DFT results

[PBEsol on rescaled r²SCAN geometries] Ag in Fm-3m, free-standing 0.41 nm thick (100) film, 2 atomic layers (remark: this method missed its lab check on elements' work functions): work function = 4.60 eV